We ran PET-OMat-S (machine-learned potential) on the (110) surface of Cs2PdF6 [Fm-3m] (9.5 Å film) and found that its surface energy is 0.13 J/m2.